TASK gives Ca_{Ba} (16-fold site) in Al6Ba5 (P-6m2) (sublattice concentration 1/15) a D(E) averaged from about 0.4 eV below to about 0.4 eV above EF of 0.590 states/eV per atom.

HSE12s gives the (10-10) surface plane of AlMgY (P-62m) (film thickness 6.3 Å) a calculated energy band gap of 0.0 eV.

HSE06 hybrid DFT predicts that the (001) surface of HfAuIn (Cmcm) (5.1 Å film) has a calculated energy band gap of 0.0 eV.

SCAN+rVV10 predicts that O6Si2Zr (C2/c) has a calculated energy band gap of 5.6 eV.

r2SCAN meta-GGA predicts that neutral V_{Cr} in Al2CrCu (P4/mmm) (periodic cell with 32 atoms) has an average outward breathing displacement of the defect's nearest neighbours of -0.040 angstrom and a maximum host-atom displacement of 0.086 angstrom.

DFT (PBEsol) predicts that the (010) surface of Ni5Si (Cmmm) (20.4 Å film) has a surface energy σ of 2.6 J/m².

HSE06 hybrid DFT predicts that Co4Ni3Ru (Pmm2) has a D(E) averaged from about 0.2 eV below to about 0.2 eV above EF of 0.379 states/eV per atom, a spin polarization near the Fermi level of -21.80 % and a maximum spin magnetic moment on a single atom of 2.128 μB.

DFT (PBEsol) predicts that Zn_{Mg} in CaCo9Mg2 (C2/m) (sublattice concentration 1/6) has a D(E) averaged from about 0.4 eV below to about 0.4 eV above EF of 1.189 states/eV per atom, a spin polarization near the Fermi level of -64.82 %, a total magnetic moment per cell of 39.85 μB and a maximum spin magnetic moment on a single atom of 1.687 μB.